Simulation summary

* gas-phase reaction B(OMe)3 + H2S → B(OMe)2(SH) + MeOH: transition-state theory on PBE0-D3(BJ) (remark: not checked against measurements; the barrier from the reactants' complex may be much higher) log10(k_obs/s⁻¹) under pseudo-first-order conditions, 100 Pa co-reactant, 200 °C -9.2, log10(k_obs/s⁻¹) under pseudo-first-order conditions, 100 Pa co-reactant, 300 °C -7.1, log10(k_obs/s⁻¹) under pseudo-first-order conditions, 100 Pa co-reactant, 400 °C -5.6